Simulation summary

Task: estimate the r²SCAN result for SrPtZn4 in P-6m2.
Answer: occupation n_5d per Pt atom 9.4, Pt 5d-band center vs. EF (occupied states) -3.28 eV, occupation n_3d per Zn atom 10 and Zn 3d-band center vs. EF (occupied states) -7.60 eV

Task: estimate the r²SCAN result for MgCoAs in Pnma.
Answer: E_form -0.36 eV/atom

Task: estimate the r²SCAN result for ZnGa3 in Pm-3m.
Answer: zinc electric field gradient (Vzz) 0.00 ×10²¹ V/m², gallium electric field gradient (Vzz) 0.26 ×10²¹ V/m², EFG asymmetry parameter η at the Ga site 0.00, magnitude of the Ga quadrupole coupling constant 1.08 MHz and highest zero-field quadrupole resonance frequency of the Ga nuclei 0.540 MHz

Task: estimate the r2SCAN + SOC result for NaLaCr2O8 in I-4m2.
Answer: SOC-corrected r2SCAN band gap 2.62 eV

Task: estimate the r2SCAN+U result for CaLaMo2O8 in I-4.
Answer: Néel temperature 2.6 K, mean-field estimate of the ordering temperature 5.5 K and Curie–Weiss temperature -3.3 K

Task: estimate the r2SCAN+U result for Ra2MnB6O12 in R-3.
Answer: in-plane electron effective mass m*ab 0.54 m_e and electron effective mass me* along the c direction 0.37 m_e

Q: What does r²SCAN give for SrRhAl2 in Cmcm?
A: The B0 is 60 GPa.

Task: estimate the r²SCAN result for Ag2ScF6 in Pnnm.
Answer: B0 33 GPa

Task: estimate the r2SCAN+rVV10 result for FrH2 in C2/m.
Answer: average QTAIM charge of Fr 0.77 e and average QTAIM charge of H -0.39 e

Q: What does r²SCAN give for Hf2Pd3Cu2 in C2/m?
A: The Hf 5d PDOS at EF (states/eV/Hf atom) is 0.56, the Pd 4d PDOS at EF (states/eV/Pd atom) is 0.11 and the Cu 3d PDOS at EF (states/eV/Cu atom) is 0.095.

Q: What does r²SCAN give for MgHfPdCu in F-43m?
A: The ε2^inter(3 eV) is 10 and the ε2^inter(5 eV) is 7.6.

Task: estimate the r²SCAN result for LaFe6Al6 in Immm (remark: metallic, and in good metals electrons carry most of the heat).
Answer: ratio of bulk to shear moduli (K/G) 1.44, speed of longitudinal sound waves 6.25 km s⁻¹, sound velocity vT (shear mode) 3.75 km s⁻¹, mean sound speed 4.15 km s⁻¹, θD 503 K and glass limit of κ_lat 1.3 W/m·K